Computed values

Task: estimate the transition-state theory on rev-vdW-DF2//r2SCAN+rVV10 result for the reaction O-BMe2* + NH3 → O-BMe(NH2)* + CH4 (co-reactant's ligand exchange; following O-H* + BMe3 → O-BMe2* + CH4; the grafted B is bonded to one O of the surface) on α-cristobalite SiO2(101) surface with 4.9 single silanol groups/nm² (lateral cell size 1.63 nm²) (remark: r2SCAN+rVV10 missed its lab check on barriers).
Answer: common logarithm of the reaction rate in s⁻¹ per open site under 1 Torr of reactant gas at 100 °C -7.7, common logarithm of the reaction rate in s⁻¹ per open site under 1 Torr of reactant gas at 200 °C -6.2, common logarithm of the reaction rate in s⁻¹ per open site under 1 Torr of reactant gas at 300 °C -5.3, common logarithm of the reaction rate in s⁻¹ per open site under 1 Torr of reactant gas at 400 °C -4.6, base-10 logarithm of the forward reaction rate constant (s⁻¹) from the adsorbed complex at 100 °C -6.8 and base-10 logarithm of the forward reaction rate constant (s⁻¹) from the adsorbed complex at 200 °C -3.0

Q: What does transition-state theory on HSE06-D3(BJ)//r2SCAN+rVV10 give for the reaction Ge-H* + ZrCl4 → Ge-Cl* + ZrHCl3 (ligand's swap with surface hydrogen) on H-terminated Ge(100)-(2×1) with one H per dimer atom (lateral cell area of 1.28 nm²) (remark: not checked against measurements; the products lie above the transition state)?
A: The common logarithm of the barrier-crossing frequency per free site, in s⁻¹, from the gas at 1 Torr and 100 °C is -5.1, the common logarithm of the barrier-crossing frequency per free site, in s⁻¹, from the gas at 1 Torr and 200 °C is -3.8, the common logarithm of the barrier-crossing frequency per free site, in s⁻¹, from the gas at 1 Torr and 300 °C is -3.0, the common logarithm of the barrier-crossing frequency per free site, in s⁻¹, from the gas at 1 Torr and 400 °C is -2.3, the log10 of the surface reaction rate constant in s⁻¹, starting from the adsorbed state, at 100 °C is -3.9 and the log10 of the surface reaction rate constant in s⁻¹, starting from the adsorbed state, at 200 °C is -0.4.

Task: estimate the transition-state theory on r2SCAN+rVV10 result for the reaction Si-H* + BMe3 → Si-BMe2* + CH4 (ligand exchange on a hydrogen-ended surface) on Si(100)-(2×1), with one H on each dimer atom (1.18 nm² cell) (remark: not checked against measurements).
Answer: common logarithm of the reaction rate in s⁻¹ per open site under 1 Torr of reactant gas at 100 °C -10.8, common logarithm of the reaction rate in s⁻¹ per open site under 1 Torr of reactant gas at 200 °C -8.5, common logarithm of the reaction rate in s⁻¹ per open site under 1 Torr of reactant gas at 300 °C -7.0, common logarithm of the reaction rate in s⁻¹ per open site under 1 Torr of reactant gas at 400 °C -5.9, base-10 logarithm of the forward reaction rate constant (s⁻¹) from the adsorbed complex at 100 °C -3.3 and base-10 logarithm of the forward reaction rate constant (s⁻¹) from the adsorbed complex at 200 °C -0.3